Simulation summary

crystal & symmetry & system & functional & change in the relaxation volume on pairing [Å³] & largest displacement of a host atom [Å] & Bader charge of N [e] & shortest N-Cu distance [Å] & Bader charge of O [e] & shortest O-Cu distance [Å] \\
\hline
Cu & Fm-3m & N-O pair (interstitial N and interstitial O), 108-site supercell, 4.34 Å apart, sharing no host neighbours, N beside 6 Cu, O beside 6 Cu & r2SCAN & -0.3 & 0.20 & -1.20 & 1.91 & -1.14 & 1.95 \\